According to DFT-r2SCAN, cleavage along a (100) plane doped with Ge at Cu sites in Cu in Fm-3m (Ge areal density 3.92 nm⁻², i.e. 1 per 4 in-plane primitive cells, uncharged cell, interlayer spacing 1.79 Å at the cut) has an unrelaxed E_sep (opening δ = 2.2 Å) of 2.780 J/m2 and an unrelaxed cleavage energy at full separation of 3.069 J/m2.